Relaxed structures from a DFT study of O on As's site at the Al core of the 30° Shockley partial in AlAs (F-43m)

They can include metastable forms and reference structures, such as a clean host or a free molecule. Learned potentials proposed many of the starting structures, and made any amorphous part.

The defect in the dipole's cell (Al288As287O, charge +2, net moment 1 μB), relaxed in r2SCAN:
576
Lattice="21.4726 -19.6914 0.9582 20.3661 19.6914 -0.876 0 0 16.0645" pbc="T T T"
As 12.516 9.409 -0.37
Al 14.852 10.225 -0.255
Al 28.769 10.252 -0.32
As 17.221 6.142 -0.202
As 24.187 6.141 -0.174
Al 19.545 6.954 -0.171
Al 26.488 6.975 -0.233
As 19.515 9.411 -0.188
As 26.464 9.423 -0.239
Al 21.836 10.226 -0.184
As 14.875 12.695 -0.235
As 21.835 12.684 -0.152
Al 17.211 13.51 -0.161
Al 24.149 13.501 -0.182
As 21.951 2.861 -0.087
Al 17.292 3.687 -0.134
Al 24.253 3.688 -0.108
As 17.267 15.972 -0.081
As 24.169 15.959 -0.107
Al 19.603 16.806 -0.055
Al 15.248 0.416 0.042
Al 22.085 0.408 0.039
As 13.001 -0.459 0.127
As 26.857 -0.388 0.096
Al 19.914 -2.866 0.172
Al 26.932 -2.845 0.226
Al 29.134 0.552 0.248
Al 13.023 -2.921 0.279
As 29.339 -6.968 0.395
As 31.698 -3.593 0.398
Al 10.749 -6.3 0.46
Al 31.669 -6.134 0.493
As 10.784 -3.89 0.467
As 8.405 -7.002 0.588
Al 6.102 -2.901 0.706
Al 34.055 -2.793 0.831
As 6.143 -0.429 0.845
As 41.231 -0.42 1.047
Al 3.901 0.441 0.95
Al 38.927 0.414 1.101
As 33.954 -0.338 1.172
As 4.231 2.883 1.202
Al 6.594 3.678 1.271
As 6.651 6.14 1.375
Al 34.525 3.744 1.456
As 34.573 6.192 1.499
As 32.208 2.997 1.623
Al 8.999 6.917 1.559
Al 11.349 10.235 1.618
As 11.443 2.816 1.666
As 13.71 6.135 1.713
Al 29.952 7.04 1.652
As 29.942 9.477 1.671
As 9.596 -0.612 1.753
Al 13.768 3.675 1.787
Al 27.703 3.751 1.829
As 20.711 6.137 1.846
As 27.657 6.193 1.773
Al 16.041 6.953 1.792
Al 23.025 6.955 1.836
As 16.022 9.416 1.766
As 22.994 9.411 1.822
Al 18.352 10.229 1.818
Al 25.307 10.227 1.783
As 18.363 12.692 1.849
As 25.3 12.681 1.812
O 29.952 0.245 1.879
As 18.466 2.864 1.897
As 25.426 2.866 1.898
Al 20.781 3.681 1.911
Al 20.688 13.511 1.866
As 20.734 15.972 1.947
Al 23.056 16.804 1.927
Al 25.566 0.407 2.029
As 16.322 -0.411 2.106
As 23.27 -0.416 2.052
Al 11.79 0.402 2.055
Al 18.627 0.413 2.063
As 18.746 -16.818 2.192
Al 21.067 -15.986 2.158
As 21.138 -13.526 2.24
As 21.097 -3.688 2.187
Al 16.45 -2.867 2.212
Al 23.409 -2.867 2.198
Al 31.771 0.653 2.213
Al 16.521 -12.69 2.297
Al 23.464 -12.708 2.253
As 16.532 -10.235 2.326
As 23.493 -10.244 2.284
Al 18.848 -9.419 2.283
Al 25.822 -9.439 2.332
As 18.831 -6.962 2.268
As 25.816 -6.967 2.309
Al 14.19 -6.157 2.348
Al 21.147 -6.145 2.255
As 14.15 -3.7 2.307
As 28.112 -3.678 2.304
Al 28.148 -6.187 2.387
Al 9.567 -3.013 2.393
As 30.496 -10.293 2.476
Al 11.9 -9.435 2.458
As 11.887 -6.991 2.492
As 32.844 -6.97 2.532
Al 30.505 -3.382 2.456
Al 7.242 -6.201 2.61
Al 35.187 -6.168 2.722
As 7.255 -3.752 2.665
Al 7.495 0.412 2.733
As 35.241 -3.698 2.796
Al 37.594 -2.88 2.89
As 2.818 -0.422 2.963
Al 0.523 0.419 3.014
As 37.715 -0.417 3.067
Al 35.404 0.403 3.122
As 7.817 2.821 3.265
As 35.65 2.864 3.418
Al 33.441 7.018 3.527
Al 29.19 0.456 3.632
Al 10.189 3.583 3.608
Al 31.131 3.877 3.648
As 10.182 6.067 3.596
As 31.11 6.293 3.652
Al 12.513 6.927 3.701
As 12.515 9.406 3.652
Al 28.782 10.255 3.7
As 14.95 2.856 3.836
As 28.895 2.896 3.797
As 17.214 6.135 3.816
As 24.196 6.142 3.842
Al 19.54 6.951 3.847
Al 26.499 6.977 3.794
As 19.515 9.411 3.829
As 26.473 9.428 3.784
Al 14.849 10.228 3.764
Al 21.837 10.23 3.834
As 14.867 12.7 3.785
Al 24.163 13.513 3.836
As 21.959 2.862 3.927
Al 17.281 3.676 3.887
Al 24.262 3.687 3.897
As 21.845 12.692 3.864
Al 17.204 13.513 3.857
As 17.251 15.977 3.943
As 24.214 15.977 3.907
As 26.861 -0.395 3.971
Al 19.585 16.806 3.965
As 19.82 -0.414 4.066
Al 15.095 0.409 4.08
Al 22.119 0.41 4.054
As 22.21 -16.813 4.16
Al 17.593 -15.987 4.21
Al 24.545 -15.988 4.174
As 17.622 -3.691 4.216
As 24.606 -3.682 4.222
Al 19.928 -2.869 4.186
As 12.756 -0.427 4.191
As 17.663 -13.526 4.289
As 24.62 -13.528 4.263
Al 19.981 -12.702 4.255
Al 26.955 -12.723 4.331
As 20.004 -10.24 4.288
Al 15.384 -9.418 4.346
Al 22.325 -9.423 4.289
As 15.364 -6.967 4.339
As 22.318 -6.96 4.27
Al 17.672 -6.146 4.278
Al 24.641 -6.147 4.305
Al 12.964 -2.88 4.3
Al 26.919 -2.842 4.289
As 26.99 -10.256 4.353
As 13.077 -10.238 4.433
As 29.343 -6.978 4.422
Al 29.326 -9.461 4.463
Al 31.691 -6.196 4.545
Al 10.693 -6.14 4.486
As 10.649 -3.651 4.499
As 31.756 -3.694 4.516
As 8.398 -6.986 4.607
Al 6.172 -2.898 4.718
Al 34.129 -2.849 4.816
As 6.423 -0.432 4.812
Al 4.079 0.411 4.934
Al 32.104 0.613 4.85
As 41.167 -0.419 5.069
Al 38.866 0.419 5.118
As 34.299 -0.413 5.161
As 4.259 2.867 5.207
Al 6.61 3.668 5.27
Al 34.543 3.754 5.443
As 6.659 6.133 5.379
As 34.584 6.2 5.515
As 32.254 2.957 5.6
Al 9.002 6.917 5.57
Al 11.351 10.227 5.647
As 11.399 2.786 5.708
As 13.697 6.116 5.736
Al 29.954 7.021 5.688
As 29.942 9.462 5.695
Al 13.745 3.65 5.815
Al 27.724 3.675 5.821
As 27.672 6.136 5.78
Al 16.032 6.942 5.809
Al 23.027 6.95 5.85
As 16.018 9.407 5.782
As 22.993 9.406 5.838
Al 18.349 10.226 5.833
Al 25.305 10.222 5.801
As 25.293 12.675 5.834
As 30.154 -0.421 5.898
As 18.473 2.863 5.91
As 25.432 2.854 5.903
Al 20.787 3.68 5.923
As 20.713 6.135 5.861
As 18.363 12.689 5.862
Al 20.688 13.511 5.878
Al 23.059 16.81 5.929
Al 18.64 0.41 6.046
Al 25.644 0.406 6
As 20.738 15.973 5.953
As 16.341 -0.419 6.059
As 23.323 -0.415 6.057
As 18.727 -16.816 6.204
Al 21.053 -15.986 6.174
As 21.098 -3.686 6.207
Al 16.449 -2.874 6.211
Al 23.412 -2.87 6.211
As 21.131 -13.526 6.255
Al 16.529 -12.685 6.312
Al 23.456 -12.706 6.269
As 16.534 -10.231 6.347
As 23.487 -10.245 6.299
Al 18.849 -9.417 6.302
As 18.831 -6.959 6.289
As 25.815 -6.975 6.323
Al 14.192 -6.166 6.347
Al 21.147 -6.145 6.273
As 14.15 -3.71 6.284
As 28.113 -3.699 6.31
Al 11.663 0.388 6.274
Al 11.898 -9.446 6.442
Al 25.815 -9.439 6.35
As 11.888 -7.002 6.439
Al 28.141 -6.165 6.403
Al 30.416 -2.819 6.369
As 30.496 -10.294 6.494
As 32.853 -6.985 6.582
Al 7.236 -6.213 6.638
Al 9.539 -3.009 6.632
As 7.232 -3.767 6.719
Al 35.189 -6.166 6.752
As 35.231 -3.695 6.849
Al 37.583 -2.876 6.924
As 2.845 -0.413 6.908
Al 0.544 0.421 6.979
Al 7.362 0.436 6.955
As 37.712 -0.412 7.131
Al 35.42 0.464 7.205
As 9.54 -0.603 7.255
As 7.777 2.856 7.302
As 35.644 2.906 7.441
Al 33.43 7.013 7.54
Al 10.165 3.6 7.639
Al 31.123 3.737 7.636
As 10.173 6.08 7.616
As 31.125 6.189 7.662
Al 12.509 6.928 7.721
As 12.517 9.404 7.677
Al 28.77 10.241 7.714
As 14.974 2.857 7.849
As 28.865 2.865 7.841
As 17.22 6.142 7.831
Al 26.503 6.944 7.796
As 19.513 9.412 7.845
As 26.47 9.4 7.793
Al 14.852 10.224 7.781
Al 21.834 10.226 7.849
As 14.876 12.693 7.805
Al 29.035 0.421 7.941
As 21.961 2.853 7.94
Al 17.293 3.686 7.899
Al 24.266 3.671 7.912
As 24.195 6.127 7.855
Al 19.544 6.953 7.862
As 21.832 12.686 7.882
Al 17.21 13.509 7.874
Al 24.146 13.503 7.852
As 24.165 15.962 7.926
As 17.268 15.973 7.957
Al 19.604 16.808 7.98
As 19.803 -0.412 8.078
As 26.751 -0.428 8.065
Al 15.251 0.415 8.077
Al 22.12 0.4 8.055
As 22.216 -16.813 8.164
Al 17.6 -15.979 8.231
Al 24.553 -15.989 8.177
As 17.605 -3.686 8.232
As 24.589 -3.698 8.24
Al 19.916 -2.868 8.201
As 13.002 -0.46 8.161
As 17.666 -13.521 8.307
As 24.623 -13.529 8.27
Al 19.984 -12.702 8.273
Al 26.961 -12.729 8.341
As 20.005 -10.242 8.305
Al 22.324 -9.428 8.306
As 22.314 -6.968 8.287
Al 24.634 -6.158 8.317
Al 17.66 -6.144 8.295
Al 13.023 -2.923 8.312
Al 26.905 -2.879 8.28
As 26.993 -10.259 8.366
As 13.053 -10.227 8.45
Al 15.369 -9.418 8.362
As 15.346 -6.963 8.358
As 29.34 -6.967 8.431
As 31.683 -3.602 8.434
Al 29.327 -9.448 8.478
Al 10.748 -6.304 8.493
Al 31.661 -6.1 8.532
As 10.784 -3.893 8.5
As 8.405 -7.011 8.621
Al 6.1 -2.899 8.739
Al 34.043 -2.845 8.848
As 6.138 -0.427 8.877
Al 3.894 0.442 8.981
As 41.246 -0.419 9.076
Al 38.948 0.419 9.124
As 34.237 -0.388 9.206
As 4.227 2.884 9.233
Al 6.591 3.68 9.303
As 6.65 6.142 9.407
Al 34.566 3.776 9.488
As 34.589 6.215 9.532
Al 8.997 6.922 9.591
As 11.443 2.816 9.699
As 32.25 3.04 9.684
As 13.71 6.134 9.75
Al 29.957 7.008 9.676
As 29.944 9.452 9.7
Al 11.342 10.255 9.655
As 9.594 -0.612 9.786
Al 13.768 3.674 9.821
As 27.669 6.141 9.801
Al 16.041 6.953 9.826
As 16.022 9.416 9.802
Al 25.309 10.22 9.808
As 25.299 12.676 9.84
As 18.471 2.86 9.927
As 25.426 2.855 9.933
Al 20.788 3.674 9.939
Al 27.718 3.685 9.86
As 20.714 6.131 9.876
Al 23.03 6.946 9.863
As 22.995 9.404 9.851
Al 18.351 10.23 9.852
As 18.362 12.692 9.884
Al 20.686 13.512 9.9
As 20.732 15.973 9.983
Al 23.053 16.807 9.961
As 16.334 -0.413 10.136
As 23.281 -0.424 10.089
As 30.112 -0.416 10.083
Al 11.788 0.401 10.087
Al 18.644 0.409 10.091
Al 25.578 0.406 10.062
As 18.746 -16.814 10.218
Al 21.068 -15.986 10.188
As 21.09 -3.691 10.219
Al 16.452 -2.869 10.244
Al 23.403 -2.878 10.227
Al 32.258 0.676 10.164
As 21.139 -13.527 10.271
Al 16.536 -12.679 10.329
Al 23.464 -12.711 10.284
As 23.49 -10.249 10.315
Al 18.85 -9.417 10.315
As 18.829 -6.961 10.3
As 25.814 -6.975 10.338
Al 21.144 -6.148 10.287
As 14.152 -3.703 10.339
As 28.108 -3.693 10.323
As 16.535 -10.228 10.358
Al 25.817 -9.44 10.363
Al 14.189 -6.161 10.38
Al 28.138 -6.159 10.412
Al 9.566 -3.014 10.425
Al 30.429 -2.85 10.388
As 30.494 -10.288 10.51
Al 11.898 -9.445 10.489
As 11.887 -6.999 10.524
As 32.834 -6.949 10.568
Al 7.241 -6.202 10.639
As 7.254 -3.752 10.696
Al 35.181 -6.169 10.76
As 35.231 -3.703 10.839
Al 7.492 0.414 10.764
Al 37.589 -2.891 10.931
As 2.817 -0.42 10.999
As 37.807 -0.433 11.125
Al 0.522 0.421 11.053
Al 35.539 0.417 11.186
As 7.816 2.822 11.296
As 35.673 2.879 11.457
Al 10.189 3.585 11.639
As 10.181 6.07 11.628
Al 33.44 7.012 11.562
Al 31.11 3.855 11.704
As 31.107 6.275 11.689
Al 12.511 6.933 11.733
As 12.512 9.414 11.683
Al 28.781 10.252 11.721
As 17.217 6.133 11.846
Al 26.503 6.966 11.811
As 26.474 9.419 11.807
Al 14.847 10.231 11.799
As 14.864 12.702 11.824
As 14.952 2.854 11.867
As 28.875 2.882 11.88
Al 17.284 3.674 11.916
Al 24.261 3.68 11.934
As 24.198 6.136 11.872
Al 19.542 6.949 11.876
As 19.517 9.409 11.859
Al 21.838 10.228 11.862
As 21.846 12.69 11.894
Al 17.201 13.51 11.894
Al 24.163 13.512 11.864
As 24.214 15.977 11.938
As 21.96 2.857 11.961
As 17.247 15.973 11.985
Al 19.583 16.804 12.003
As 19.831 -0.415 12.102
As 26.718 -0.425 12.118
Al 15.099 0.407 12.109
Al 22.134 0.406 12.096
Al 28.99 0.43 12.133
As 22.208 -16.811 12.193
Al 17.616 -15.979 12.248
Al 24.544 -15.987 12.207
As 17.623 -3.691 12.25
Al 19.93 -2.87 12.222
As 12.759 -0.427 12.221
As 17.671 -13.52 12.323
As 24.621 -13.527 12.296
Al 19.989 -12.7 12.288
As 20.004 -10.24 12.321
Al 22.325 -9.427 12.32
As 22.312 -6.967 12.303
Al 24.633 -6.158 12.33
Al 17.672 -6.147 12.311
As 24.583 -3.698 12.259
Al 12.965 -2.881 12.331
Al 26.898 -2.877 12.292
Al 26.956 -12.718 12.364
As 26.992 -10.25 12.384
Al 15.383 -9.419 12.379
As 15.363 -6.968 12.372
As 29.34 -6.961 12.443
As 13.074 -10.243 12.467
Al 29.326 -9.443 12.492
Al 10.694 -6.143 12.515
Al 31.661 -6.097 12.543
As 10.65 -3.653 12.529
As 31.688 -3.596 12.465
As 8.398 -6.989 12.633
Al 6.172 -2.897 12.749
Al 34.064 -2.871 12.843
As 6.422 -0.431 12.844
Al 4.079 0.412 12.969
As 41.18 -0.422 13.12
As 34.364 -0.43 13.183
Al 38.885 0.419 13.19
Al 32.222 0.681 13.16
As 4.259 2.869 13.241
Al 6.61 3.67 13.302
As 6.66 6.136 13.411
Al 34.58 3.772 13.492
As 34.595 6.213 13.552
Al 9.002 6.922 13.6
As 11.4 2.786 13.738
As 32.268 3.041 13.678
Al 29.945 7.04 13.712
As 29.939 9.476 13.722
Al 11.345 10.251 13.669
Al 13.745 3.649 13.844
As 13.698 6.116 13.765
As 27.659 6.168 13.82
Al 16.034 6.941 13.84
As 16.02 9.406 13.813
Al 25.305 10.224 13.824
As 18.471 2.863 13.941
Al 27.696 3.718 13.866
As 20.713 6.136 13.891
Al 23.026 6.952 13.878
As 22.993 9.407 13.867
Al 18.351 10.223 13.865
As 18.365 12.686 13.894
As 25.295 12.676 13.861
Al 20.69 13.508 13.91
As 25.418 2.864 13.956
Al 20.785 3.681 13.955
As 20.741 15.97 13.986
Al 23.062 16.808 13.961
As 16.34 -0.419 14.09
As 23.302 -0.414 14.137
Al 18.637 0.41 14.076
Al 25.609 0.418 14.131
As 18.734 -16.815 14.247
Al 21.06 -15.984 14.212
As 21.099 -3.686 14.246
Al 16.45 -2.874 14.244
As 30.254 -0.332 14.224
As 21.134 -13.525 14.291
Al 16.539 -12.677 14.347
Al 23.459 -12.703 14.303
As 23.491 -10.241 14.332
Al 18.853 -9.414 14.335
As 18.832 -6.957 14.324
Al 21.149 -6.144 14.307
As 14.151 -3.709 14.317
As 28.119 -3.683 14.33
Al 23.414 -2.869 14.253
Al 11.664 0.388 14.304
As 16.538 -10.225 14.381
Al 25.819 -9.434 14.381
As 25.82 -6.967 14.354
Al 14.193 -6.164 14.38
Al 28.146 -6.154 14.423
Al 30.418 -2.795 14.39
As 30.496 -10.287 14.522
Al 11.899 -9.442 14.473
As 11.889 -6.999 14.47
As 32.839 -6.949 14.576
Al 7.237 -6.212 14.666
As 7.233 -3.767 14.749
Al 9.54 -3.009 14.662
Al 35.179 -6.152 14.785
As 35.206 -3.679 14.882
As 2.851 -0.415 14.945
Al 37.567 -2.875 14.957
Al 0.551 0.42 15.025
Al 7.364 0.437 14.987
As 37.674 -0.412 15.183
As 9.541 -0.603 15.285
Al 35.356 0.441 15.311
As 7.778 2.856 15.333
As 35.644 2.887 15.49
As 10.174 6.08 15.645
Al 33.436 7.029 15.578
Al 10.166 3.601 15.669
Al 31.101 3.819 15.712
As 31.118 6.251 15.693
Al 12.51 6.93 15.747
As 14.973 2.858 15.88
As 28.847 2.94 15.885
As 19.779 -0.412 16.118
As 22.22 -16.813 16.202
Al 24.556 -15.988 16.212
Al 17.599 -15.985 16.274
As 17.665 -13.525 16.343
As 24.625 -13.528 16.304
Al 19.984 -12.701 16.308
As 20.008 -10.24 16.338
Al 22.329 -9.422 16.338
As 22.324 -6.959 16.321
Al 17.661 -6.142 16.329
Al 24.646 -6.144 16.345
As 17.604 -3.685 16.267
As 24.615 -3.679 16.281
Al 26.962 -12.729 16.374
As 26.994 -10.257 16.398
Al 15.373 -9.412 16.396
As 15.348 -6.958 16.391
As 13.056 -10.215 16.483
Al 29.328 -9.455 16.509
